DFT results

Formula	Space group	System	Theory	Result
Sr2MgAu4Ge3	P-4m2	-	N12	density of states within about 0.4 eV of the Fermi level 0.417 states/eV per atom
Ti3Te5	P-1	S substituting for Te (site 4 of 5), 1 in 20	BEEF-vdW	density of states within about 0.4 eV of the Fermi level 0.751 states/eV per atom
Zr3GeSi	C2/m	Sn substituting for Si, 1 in 6	LDA	density of states within about 0.4 eV of the Fermi level 0.724 states/eV per atom
ZrTi3Au4	P4mm	-	AM05	density of states within about 0.4 eV of the Fermi level 0.621 states/eV per atom
Ta2IrCo2	#127	-	SCAN+rVV10	density of states within about 0.4 eV of the Fermi level 0.810 states/eV per atom
La2Cu3GaGe4	#115	Pb(Ge) defect (site 1 of 3), substitution level 1/16	r2SCAN	density of states within about 0.4 eV of the Fermi level 0.252 states/eV per atom
CrSnO2	#194	Al(Cr) defect, substitution level 1/8	LDA	density of states within about 0.4 eV of the Fermi level 0.208 states/eV per atom; spin polarisation near the Fermi level 44.21 %; net spin moment of the cell 20.51 μB; largest spin moment on one atom 3.042 μB
TiWMo2Co12	#187	-	PBEsol	density of states within about 0.4 eV of the Fermi level 0.941 states/eV per atom